DFT results

formula & space group & system & theory & result \\
\hline
monoclinic SiGe₃C₂O₄ & C2, monoclinic & - & PBE+D3(BJ) & incompressibility 68 GPa \\
rhombohedral Ga₃Li & R3̄m, rhombohedral & neutral Ga on the Li site (GaLi), (111) biaxial strain ε = -1.6%, 36-atom cell, Ga-rich limit & DFT (PBE) & formation enthalpy 0.2 eV \\
2H-WTe2 & P63/mmc & sheet, 3 layers & r²SCAN+rVV10 & ionisation energy 4.8 eV \\
orthorhombic Ta₃WN₄(100) surface & Imm2, orthorhombic & 4.4 Å thick film & DFT (PBEsol) & work function Φ 4.2 eV \\